Co$_2$Cu$_2$InGa in P$\bar{6}$m2, no. 187 was studied in MACE-MPA-0 (machine-learned potential), where its Hill-averaged shear modulus G$_H$ equals 46.49 GPa, its E$_{VRH}$ equals 124.9 GPa, its elastic stiffness coefficient c$_{11}$ equals 216.1 GPa, its elastic stiffness coefficient c$_{12}$ equals 134.8 GPa, its elastic stiffness coefficient c$_{13}$ equals 62.18 GPa and its elastic stiffness coefficient c$_{33}$ equals 247.8 GPa.
Within r2SCAN, Co$_2$Cr$_2$Nb$_2$O$_9$ in Cc, no. 9 is found to have a net magnetization of 0.93 μB per atom.
YbMg$_2$SbBi in P3m1, no. 156 (-2.25% uniaxial strain along [0001]) was studied in SevenNet-l3i5 (machine-learned potential), where its average volume per atom equals 29.4 Å3/atom.
half-Heusler TiPtGe in F-43m (+1% biaxial strain in the (111) plane) was studied in LDA, where its calculated smallest valence-to-conduction band gap at the same k-point equals 1.705 eV.
Ru$_2$PtAg in P3m1, no. 156 (+3% biaxial strain in the (0001) plane) was studied in PBEsol, where its N(E) within ~0.4 eV of E$_F$ equals 0.738 states/eV per atom and its mean in-plane normal stress in the tension-positive convention equals 12.94 GPa.
wurtzite SiGe in P6$_3$mc, no. 186 was studied in PBE, where its bulk elastic modulus equals 75 GPa.
When SnS2 (P-3m1) is measured, the band gap is 2.28 eV (single crystal, p-type, halogen-free vapor transport, 5% excess sulfur). SnS$_2$ in I$\bar{4}$2d, no. 122 was studied in HSE06, where its calculated E$_{gap}$ equals 2.90 eV.
TiTaCN in R3m was studied in r2SCAN, where its calculated E$_{gap}$ equals 0.00 eV.
A freestanding sheet of MoSe$_2$ was studied in HSE06@PBE, where its VBM depth below vacuum equals 5.41 eV.
Within PBEsol, Th$_2$N$_2$S in I4/mmm, no. 139 is found to have a formation energy from the elements of -1.95 eV atom⁻¹.
Co in Fm-3m was studied in PBE (remark: doubtful), where its N(E) within ~0.4 eV of E$_F$ equals 2.254 states/eV per atom.
Within MACE-MPA-0 (machine-learned potential), CdIn$_2$SnO$_6$ in P$\bar{6}$m2, no. 187 is found to have a frequency of the lowest Γ-point optical mode (negative values denote imaginary frequencies) of -151.3 1/cm.
CaZn$_2$As$_2$ in P$\bar{3}$m1, no. 164 was studied in MACE-MPA-0 (machine-learned potential), where its formation energy from the elements equals -0.66 eV atom⁻¹.
Within PET-MAD-S 1.6 (machine-learned potential), HfWSbP in Imm2, no. 44 (+2.4% biaxial strain in the (001) plane) is found to have a strain energy per atom of 17.53 meV per atom and a mean in-plane normal stress in the tension-positive convention of 6.043 GPa.
Within PBE, Ag$_3$Bi in Pm$\bar{3}$m, no. 221 (remark: doubtful: differences from other cells or methods may come from unequal k-meshes, smearings or other settings; without LO-TO splitting) is found to have a highest Γ-point phonon frequency of 113 1/cm.
In$_2$Ni$_2$Ga$_2$O$_9$ in Pbam, no. 55 was studied in r2SCAN, where its largest atomic spin magnetic moment equals 1.090 μ_B.
Ru4GeSi3 in R3 (-4.5% biaxial strain in the (0001) plane, other dimensions held) was studied in PBEsol, where its strain energy per atom equals 104.5 meV per atom and its mean in-plane normal stress in the tension-positive convention equals -30.94 GPa.
Within LDA, ZnAl$_2$O$_4$ spinel in Fd$\bar{3}$m, no. 227 (-1.2% biaxial strain in the (001) plane) is found to have a CBM effective mass of 0.36 m₀.
Within r2SCAN, SnSi$_3$Ge$_4$ in P$\bar{4}$3m, no. 215 is found to have an average volume per atom of 23.1 Å3/atom.
Ta$_6$HfC$_7$ in Immm, no. 71 was studied in r2SCAN, where its N(E) within ~0.4 eV of E$_F$ equals 0.286 states/eV per atom.
Within PET-OMat-S (machine-learned potential), TiGe in F$\bar{4}$3m, no. 216 (on the lattice of SnGe) is found to have a Hill-averaged shear modulus G$_H$ of 0.32 GPa, an E$_{VRH}$ of 0.940 GPa, an elastic stiffness coefficient c$_{11}$ of 25.26 GPa, an elastic stiffness coefficient c$_{12}$ of 24.88 GPa, an elastic stiffness coefficient c$_{44}$ of 0.44 GPa and a ν$_H$ of 0.494.
When unstrained ZrO2 (tetragonal, P42/nmc) is measured, the band gap is 5.8 eV. Within PBE0@PBE, ZrO2 in P42/nmc (+3% biaxial strain in the (001) plane, other dimensions held) is found to have a calculated E$_{gap}$ of 6.26 eV.
Li$_2$ZrWO$_6$ in R3, no. 146 (-3% biaxial strain in the (0001) plane) was studied in HSE06@PBE, where its calculated E$_{gap}$ equals 4.97 eV.
Within PBEsol, Cu$_2$MnSnSe$_4$ in Amm2, no. 38 is found to have a N(E) within ~0.4 eV of E$_F$ of 0.306 states/eV per atom, a spin polarization near the Fermi level of 27.90 %, a largest atomic spin magnetic moment of 4.480 μ_B and an energy relative to the I$\bar{4}$2m ordering of 22.08 meV per atom.